Simulation summary

Pd$_3$Ge$_2$ (Cmcm) by r2SCAN+rVV10 -> enthalpy of formation -0.45 eV atom⁻¹
Co$_4$ZnSi$_3$ (R3) by DFT-r2SCAN -> enthalpy of formation -0.34 eV atom⁻¹